Calculated properties

Calculations on a surface As atom (bonded to 2 Ga, and to O of the adsorbate; 0.2 Å above the adsorbate-free surface's top heavy atom) beside intact adsorbed RuO4 on clean GaAs(110) slab (θ = 0.74 nm⁻²) with PBEsol ΔSCF on r2SCAN+rVV10 geometries (remark: its lab check passed, but had no case like this; partly dissociated, with a bond stretched by over 18%; its calibration, in a metal, may not carry over; a bond of the surface opens) yield an As 3d5/2 BE (vs. E_vac of the adsorbate-free surface, one-point calibration to experiment) of 46.19 eV.